DFT results

| Compound | Symmetry | System | Method | Result |
|---|---|---|---|---|
| LaCoSi3 | C2/m | (31-4) surface, no spin | DFT-r2SCAN | work function φ 3.74 eV |
| Hf₄O₃₇SZr₁₆ | P1 | - | DFT-r2SCAN | density ρ 6.46 g/cm^3; E_hull (compound itself excluded from the hull) 93 meV/atom; atomization energy per atom 7.44 eV/atom |
| Ba₂F₂S₃Si | Pnma | - | r2SCAN+rVV10 | bulk modulus 50 GPa |
| Ca₂GaO₆Sb | P2₁/c | Ga_Sb center | r2SCAN+rVV10, against HSE06's band edges | depth of the deepest CTL from the closest band edge 1.59 eV |